First-principles data

With DFT-r2SCAN, we obtain for an SnS-type monolayer of SiGeS2 (Si and S above, Ge and S below) (in a form with no polar shift, on its own relaxed lattice) (remark: not checked against measurements; the gap closes away from the polar form, so it's sensitive to the k-mesh) a total energy minus that of the polar form of 450.46 meV per 4-atom cell.